First-principles data

PBEsol run on Ir2RhNiAl4 intermetallic (No. 99), biaxial ε_∥ = +2.25%, (001) plane finished: DOS within ~0.2 eV of E_F = 0.331 states/eV per atom
PBEsol run on ZrCo2 (Fd-3m) finished: DOS within ~0.2 eV of E_F = 1.238 states/eV per atom
PBEsol run on titanium vanadium germanide (TiVGe2) (No. 25), applied [001]–[010] shear of +1.5% finished: DOS within ~0.2 eV of E_F = 0.670 states/eV per atom, mean Fermi speed = 3.903 10⁵ m/s
AM05 run on Nb5CN4 (No. 166), external pressure of 6 GPa finished: DOS within ~0.2 eV of E_F = 0.414 states/eV per atom
PBE run on corundum V2O3 (R-3c), +3% shear strain between [11-20] and [1-100] (remark: doubtful) finished: DOS within ~0.2 eV of E_F = 0.271 states/eV per atom, spin polarization near the Fermi level = 35.48 %
PBEsol run on copper carbide (CuC6) (No. 191), constrained to the AuC6 lattice finished: DOS within ~0.2 eV of E_F = 0.182 states/eV per atom
PBEsol run on gadolinium ruthenium silicide (GdRu3Si2) (No. 191) finished: DOS within ~0.2 eV of E_F = 0.876 states/eV per atom, spin polarization near the Fermi level = 9.74 %, maximum spin magnetic moment on a single atom = 6.811 μB
revPBE run on Co2CuAl (Pmmm), on the lattice of Ta2CuAl finished: DOS within ~0.2 eV of E_F = 1.158 states/eV per atom, spin polarization near the Fermi level = -62.67 %, maximum spin magnetic moment on a single atom = 1.534 μB